First-principles data

compound & space group & system & method & result \\
\hline
In2Ga6Sn & P-3m1 & - & r2SCAN meta-GGA & plasma frequency 6.55 eV; Fermi velocity v_F (rms) 10.2 ×10⁵ m/s; ρλ 12.4 ×10⁻¹⁶ Ω m²; lowest Drude plasma frequency 5.98 eV; maximum plasma frequency 6.82 eV; ρλ product along the best axis 11.6 ×10⁻¹⁶ Ω m² \\
Pa2O4Se & R-3m & - & r2SCAN meta-GGA & m_e* (DOS) 16 m_e; CB effective density of states at 300 K 1.6e+21 per cm³; energy of the next conduction band above the lowest one 0.00 eV; effective mass (holes) 0.77 m_e; density-of-states mass m_d* for holes 2.2 m_e; effective density of states in the valence band at 300 K 8.5e+19 per cm³ \\
Sr3IrC4 & C2/m & 193Ir Mössbauer effect & r2SCAN meta-GGA & Ir IS vs. Ir metal 1.38 mm/s \\
rock-salt LuTe & Fm-3m & - & r2SCAN+rVV10 & real part of the dielectric function at 633 nm -3.7; ε″(633 nm) 5.1 \\
C30H28Cu2N6O12 & P-1 & - & r2SCAN+rVV10 shifted to the HSE06 gap & refractive index at 589 nm at 45° to the c axis 1.69; n (λ = 589 nm, E at 52° to a) 1.82; index of refraction at 589 nm along a principal axis tilted 42° from b 1.90 \\
Ca2Pd3As2 & C2/m & - & r2SCAN meta-GGA & closest Pd–As contact distance 2.54 Å; closest Ca–As contact distance 2.96 Å \\
YMgInSn & Pmmm & - & r2SCAN meta-GGA & resistivity–mean free path product along the worst axis 14.3 ×10⁻¹⁶ Ω m² \\
RaNb5O8 & P4/m & - & r2SCAN meta-GGA & E_form -2.70 eV atom⁻¹ \\
Hg2PCl & Pmma & - & r2SCAN+rVV10 & E_form -0.37 eV atom⁻¹ \\
Sc6Bi2Sb3Te & C2/m & 121Sb Mössbauer spectrum & r2SCAN+rVV10 & average isomer shift relative to InSb 1.45 mm/s \\
V2MoGe6 & C222 & - & r2SCAN meta-GGA & net spin moment 0.00 μ_B/atom \\
Sr2ZnCoO2Se2 & P3m1 & - & r2SCAN shifted to the HSE06 gap & n_∞ 2.09; high-frequency dielectric constant ε_∞ 4.39; n at 589 nm 2.17; birefringence in the long-wavelength limit 0.154; Δn(589 nm) 0.194; Abbe number 19 \\
YSc3Ni2 & Pmc2_1 & - & r2SCAN meta-GGA & E_form -0.27 eV atom⁻¹ \\
Zr4PdAl & I422 & - & r2SCAN meta-GGA & resistivity–mean free path product along the worst axis 24.4 ×10⁻¹⁶ Ω m² \\
Y3IrPd2 & Cmmm & - & r2SCAN meta-GGA & ε_2^inter(3 eV) 7.0; ε_2^inter(5 eV) 11 \\
Ca2GaVO6 & P2_1/c & - & r2SCAN shifted to the HSE06 gap & refractive index along a* (λ = 589 nm) 2.48; c-axis refractive index at 589 nm 2.50; RI at 589 nm (along b) 2.50 \\